| Compound | System | Theory | Remark | Result |
|---|---|---|---|---|
| reaction [ScCl(H2O)7]²⁺ + Cl⁻ ⇌ [ScCl2(H2O)5]⁺ + 2 H2O in aqueous solution | - | PBE0-D3(BJ)/SMD//B3LYP-D4 with no outer waters | the same calculation in ωB97M-V/SMD missed its lab check; the method's mean absolute error on like measurements is 8.8 log units | log10 of the stability constant at 25 °C 10.0 |
| [Ru(NH2OH)(H2O)5]²⁺ + NH2OH ⇌ [Ru(NH2OH)2(H2O)4]²⁺ + H2O in water | ligand, in any protonation state: hydroxylamine | PBE0-D3(BJ)/SMD//B3LYP-D4 with 12 explicit outer waters | the same calculation in ωB97M-V/SMD missed its lab check; the method's mean absolute error on like measurements is 2.2 log units | log10 of the stability constant at 25 °C 9.0 |
| aqueous equilibrium [VOF3(H2O)]⁻ + F⁻ ⇌ [VOF4(H2O)]²⁻ | - | r2SCAN-D4/SMD//B3LYP-D4 with 12 explicit outer waters | the same calculation in ωB97M-V/SMD missed its lab check; the method's mean absolute error on like measurements is 1.9 log units | log10 of the stability constant at 25 °C 2.1 |
| [Cu(H2O)4]⁺(aq) + C2H3N4⁻(aq) ⇌ [Cu(C2H4N4)(OH)](aq) + 3 H2O | ligand, in any protonation state: 3-amino-1,2,4-triazole | ωB97M-V/SMD//B3LYP-D4 with 12 explicit outer waters | this method missed its lab check; the method's mean absolute error on like measurements is 1.8 log units | log10 of the stability constant at 25 °C 9.3; standard Gibbs free energy of reaction at 25 °C -53.2 kJ/mol |
| the aqueous equilibrium [YF4(H2O)3]⁻ + F⁻ ⇌ [YF5(H2O)]²⁻ + 2 H2O | - | ωB97M-V/SMD//B3LYP-D4 with no outer waters | this method missed its lab check; the method's mean absolute error on like measurements is 8.1 log units | log10 of the stability constant at 25 °C 12.8; standard Gibbs free energy of reaction at 25 °C -73.1 kJ/mol |
| Cl⁻ coordination to aqueous [AuCl(H2O)] forming [AuCl2]⁻ with loss of H2O | - | ωB97M-V/SMD//B3LYP-D4 with 12 explicit outer waters | this method missed its lab check; the method's mean absolute error on like measurements is 1.8 log units | log10 of the stability constant at 25 °C 6.1; standard Gibbs free energy of reaction at 25 °C -35.1 kJ/mol |
| reaction [Ru(H2O)6]³⁺ + C6H4O2²⁻ ⇌ [Ru(C6H4O2)(H2O)4]⁺ + 2 H2O in aqueous solution | ligand, in any protonation state: catecholate | ωB97M-V/SMD//B3LYP-D4 with 12 explicit outer waters | this method missed its lab check; the method's mean absolute error on like measurements is 1.8 log units | log10 of the stability constant at 25 °C 22.8; standard Gibbs free energy of reaction at 25 °C -130.4 kJ/mol |
| the aqueous equilibrium [Fe(H2O)6]³⁺ + Cl⁻ ⇌ [FeCl(H2O)5]²⁺ + H2O | - | PBE0-D3(BJ)/SMD//B3LYP-D4 with no outer waters | the same calculation in ωB97M-V/SMD missed its lab check; the method's mean absolute error on like measurements is 8.8 log units | log10 of the stability constant at 25 °C 15.8 |
| reaction [BiF(H2O)7]²⁺ + F⁻ ⇌ [BiF2(H2O)5]⁺ + 2 H2O in aqueous solution | - | r2SCAN-D4/SMD//B3LYP-D4 with no outer waters | the same calculation in ωB97M-V/SMD missed its lab check; the method's mean absolute error on like measurements is 8.8 log units | log10 of the stability constant at 25 °C 20.1 |
| formation of [MoCl(H2O)5]²⁺ from [Mo(H2O)6]³⁺ and Cl⁻ in aqueous solution with release of H2O | - | PBE0-D3(BJ)/SMD//B3LYP-D4 with no outer waters | the same calculation in ωB97M-V/SMD missed its lab check; the method's mean absolute error on like measurements is 8.8 log units | log10 of the stability constant at 25 °C 12.7 |
| aqueous equilibrium [GaF5]²⁻ + F⁻ ⇌ [GaF6]³⁻ | - | ωB97M-V/SMD//B3LYP-D4 with no outer waters | this method missed its lab check; the method's mean absolute error on like measurements is 8.1 log units | log10 of the stability constant at 25 °C 4.0; standard Gibbs free energy of reaction at 25 °C -23.1 kJ/mol |
| displacement of H2O from [GeF5(H2O)]⁻ by F⁻ to form [GeF6]²⁻ in water | - | DLPNO-CCSD(T)/CBS//B3LYP-D4 plus ωB97M-V/SMD solvation with no outer waters | the same calculation in ωB97M-V/SMD missed its lab check; the method's mean absolute error on like measurements is 9.5 log units | log10 of the stability constant at 25 °C 17.2 |